First-principles data

V₂LuYO₈ [No. 82]; PBE+U (remark: doubtful: it includes the strain energy of another functional's geometry); energy of mixing from LuVO4 and YVO4 in the I41/a structure 0.193 meV/atom